Simulation summary

Y₂(CN₂)NI (#65) was studied in DFT (r2SCAN), where its electron mass (along b) equals 0.44 m_e, its electron mass (along c) equals 0.73 m_e and its electron mass (along a) equals 1.3 m_e.